Computed values

1. Sr2Li2BiSbTe6 (Pm), 1 + 1 superlattice: AM05 electron effective mass m* 0.19 m₀
2. tetragonal BeHgSi2As4 (I-4): DFT-PBEsol (remark: doubtful) electron effective mass m* 0.27 m₀
3. monoclinic Cu2AlGaO4 (P2/c), 2/2 SL: DFT-r2SCAN electron effective mass m* 0.58 m₀
4. Li3AgH4Se4 (P2): DFT-PBEsol electron effective mass m* 0.35 m₀
5. trigonal Na2SrSe2 (P-3m1): SOGGA electron effective mass m* 0.21 m₀
6. CdGeN2 (I-42d): DFT-PBEsol electron effective mass m* 0.12 m₀
7. tetragonal calcium peroxide (I4/mmm): DFT-HSE06 electron effective mass m* 0.68 m₀
8. monoclinic In3GaTeSeS2 (Pm), 1/1 SL: DFT-PBEsol (remark: doubtful) electron effective mass m* 0.33 m₀
9. orthorhombic Cs2PdBiSb (Amm2), 1/1 SL: DFT-r2SCAN electron effective mass m* 0.32 m₀
10. Mg2PN3 (Cmc21): DFT-r2SCAN electron effective mass m* 0.40 m₀
11. monoclinic AgCuGa2Se2Te2 (C2): mBJ electron effective mass m* 0.14 m₀
12. trigonal GaAlSeS (P3m1): r2SCAN+D3(BJ) electron effective mass m* 0.53 m₀